Calculated properties

Task: estimate the DFT (PBEsol) result for V2Ti2CN (space group Pm) (remark: doubtful: it relaxed to a cell whose proportions differ from the given one's by over 8%).
Answer: lowest optical phonon at the zone centre (negative if imaginary) 108.0 cm⁻¹, electron-phonon coupling constant λ 0.424 and electrons' mean free path at 300 K 3.363 nm